Computed values

We ran PBEsol on HSE06 geometries on magnesium on the aluminum site next to magnesium on the aluminum site in theta-Al₂O₃ in C2/m, no. 12 (charge 0, spin 1, on the Al site with 6 O at a mean 1.93 Å and the Al site with 6 O at a mean 1.93 Å, about Ci symmetry, nucleus: Al with 6 O at 1.87 to 1.96 Å, 1.96 Å from the atom with the most spin, mean of 2 alike) (remark: the isotropic part lacks core polarization) and found that its a_iso(²⁷Al) is -5.46 MHz and its ²⁷Al dipolar hyperfine coupling b (A∥ = a_iso + 2b) is 0.25 MHz.
We ran PBEsol on HSE06 geometries on germanium on the aluminum site next to a vacancy on the aluminum sublattice in 2H-AlN (charge 0, spin 1, about C1 symmetry, nucleus: Al with 4 N at 1.87 to 1.89 Å, 1.87 Å from the atom with the most spin, the lower in isotropic coupling's size of 2 such) (remark: the isotropic part lacks core polarization) and found that its a_iso(²⁷Al) is -11.0 MHz and its ²⁷Al dipolar hyperfine coupling b (A∥ = a_iso + 2b) is 0.51 MHz.